Calculated properties

Formula; Space group; System; Functional; Result
InPS3Se; P1; -; DFT-LDA; mh* (harmonic average over directions) 0.772 m0
CaCu2GeS4; I-42m; -; hybrid DFT (HSE06); "calculated lowest direct band-gap energy E_dir 2.627 eV; optical transition energy (median) 6.950 eV"
FePtNi2; P4/mmm; -; PBEsol+SOC; magnetic moment 1.15 μB/atom
RhSbSe4; C2/m; -; PBEsol+DMFT; "maximum PM-phase persistent d-shell moment 0.000 μ_B; largest unscreened (instantaneous) d-shell local moment 1.223 μ_B"
Rh2Ga2Sn; P-3m1; -; hybrid DFT (HSE06); "N(E) within ~0.2 eV of EF 0.346 states/eV per atom; modulus of rigidity (Hill average) 47.73 GPa; aggregate Young's modulus Y (VRH) 129.5 GPa; elastic stiffness c11 225.7 GPa; elastic stiffness c12 98.70 GPa; elastic stiffness c13 111.7 GPa"
Ni5Cu; P-6m2; -1.5% (0001) biaxial strain; DFT (PBEsol); "a-axis length 2.417 angstrom; cell parameter along the c axis 12.26 angstrom; crystallographic density Dx 9.557 g/cm³; ⟨dNN⟩ 2.417 angstrom; shortest center-to-vertex distance in the Cu coordination polyhedron 2.417 angstrom; distance from copper to the furthest atom in its first coordination sphere 2.509 angstrom"
C4H16Cl4FeN2; P2_1/c; external pressure of 2 GPa; rVV10; maximum spin magnetic moment on a single atom 3.341 μ_B
Hf2MoAs6; C222; -; PET-OMAD-S (machine-learned potential); K0 129 GPa
Hf2NbVN4; P-1; P-1 ordering, 60% unlike pairs; DFT (r2SCAN); volume per atom 10.9 Å³/atom
Cr4ZrSe8; P-3m1; +2.25% equibiaxial strain in (0001), other strain components zero; DFT (r2SCAN); magnetic moment 0.90 μB/atom
calcium hydride fluoride; Pmmn; -; B1WC; "optical absorption threshold at 10 per micron 5.254 eV; optical reflectivity at a wavelength of 589 nm 6.355 %; refractive index at 589 nm 1.674; k at 589 nm 0.000; refractive index at 193 nm 1.931; k at 193 nm 0.562"
MnFe3Ni12; P4/mmm; +1% strain along [110], no Poisson relaxation; hybrid DFT (HSE06); "N(E) within ~0.4 eV of EF 0.169 states/eV per atom; spin polarisation near the Fermi level 17.97 %; maximum spin magnetic moment on a single atom 3.889 μ_B"